{"compound": "Ir2Rh", "space_group": "I4/mmm", "system": "(110) surface, 9.5 Å film", "method": "MS0", "remark": "doubtful: it includes the strain energy of another functional's geometry", "surface energy [J/m2]": 3.24}
{"compound": "AlGa2Ta", "space_group": "I4/mmm", "system": "(100) face, t_film = 15.2 Å", "method": "PET-OMAD-S (machine-learned potential)", "surface energy [J/m2]": 1.64}
{"compound": "MoTi", "space_group": "Pmmn", "system": "(100) face, t_film = 4.4 Å", "method": "HISS", "remark": "doubtful: it includes the strain energy of another functional's geometry", "surface energy [J/m2]": 2.58}
{"compound": "V4MoMn5", "space_group": "P4/mmm", "system": "(110) surface, 4.0 Å film", "method": "HSE06", "calculated band gap [eV]": 0.00}